| Formula | Symmetry | Case | Theory | Remark | Work function Φ [eV] |
|---|---|---|---|---|---|
| CoAl2 intermetallic | P-3m1, no. 164 | (11-20) surface, film 4.1 angstroms in thickness | DFT (PBEsol) | - | 4.2 |
| Ti2SiGe | - | (010) film, about 7 Å thick (on the ordered crystal's own axes), with Pb for the outermost Ge | DFT (PBEsol) | - | 4.2 |
| zinc-blende gallium bismide | - | (110) surface, film 6.7 angstroms in thickness | r²SCAN+rVV10 | - | 4.3 |
| TiMo5 | P2/m | (100) surface, 5.5 Å film | DFT (PBE) | - | 3.3 |
| FeB-type zirconium monosilicide | - | (100) surface, film 10.4 angstroms in thickness | DFT (PBEsol) | - | 2.7 |
| WMo2 | I4/mmm | (110) surface, 8.9 Å film | optB88-vdW | - | 5.0 |
| ZrMoIr2Si2 | Pmn21 | (100) surface, 5.7 Å film | DFT (PBEsol) | - | 4.6 |
| D019 MoCo3 | - | (10-10) surface, film 13.3 angstroms in thickness | r²SCAN+rVV10 | doubtful | 4.6 |